First-principles data

At the r²SCAN+D3(BJ) level, MoS6Te2W3 [Pm] (+1.5% biaxial strain in the (001) plane) shows a hole mass (harmonic mean over directions) of 0.765 m_e, an energy relative to the unstrained cell of 6.533 meV/atom and a mean in-plane stress, positive in tension of 3.518 GPa. At the LDA level, LiCa2LaTi4O12 [I4/mmm] (at 8 GPa) (remark: doubtful) shows a hole mass (harmonic mean over directions) of 1.962 m_e. At the r²SCAN level, cubic AgO3Ta (on the lattice of KTaO3) shows a hole mass (harmonic mean over directions) of 1.642 m_e. At the PBE level, Ge2N2O [Cmc2_1] (+0.5% biaxial strain in the (001) plane) shows a hole mass (harmonic mean over directions) of 1.579 m_e, an energy relative to the unstrained cell of 0.424 meV/atom and a mean in-plane stress, positive in tension of 0.944 GPa. At the PBEsol level, O9Pb3Ti2Zr [Cm] (+1% biaxial strain in the (001) plane) shows a hole mass (harmonic mean over directions) of 0.554 m_e, an energy relative to the unstrained cell of 1.446 meV/atom and a mean in-plane stress, positive in tension of 2.067 GPa. At the PBE level, Cd4Pb2S5Se [P3m1] shows a hole mass (harmonic mean over directions) of 1.228 m_e. According to PBEsol+D3(BJ), Ge2Hg3MgSe8 [C2] (+1.6% biaxial strain in the (001) plane, other dimensions held) has a hole mass (harmonic mean over directions) of 0.134 m_e, an energy relative to the unstrained cell of 4.361 meV/atom and a mean in-plane stress, positive in tension of 1.641 GPa. At the PW91 level, ordered W0.5Mo0.5O3 [P2_1] (-2.25% uniaxial strain along [010], other dimensions held) shows a hole mass (harmonic mean over directions) of 1.710 m_e.